Computed values

According to r²SCAN+rVV10, a surface Al atom (bonded to 6 Ru and 3 Al, and to C and 2 Co of the adsorbate; level with the adsorbate-free surface's top heavy atom) beside intact adsorbed dicobalt hexacarbonyl tert-butylacetylene on clean RuAl(110) surface (surface coverage 1.00 nm⁻²) (remark: partly dissociated, with a bond stretched by over 18%; at best metastable, as a reacted form is lower) has a longest Al–Co(ads) bond length of 2.62 Å.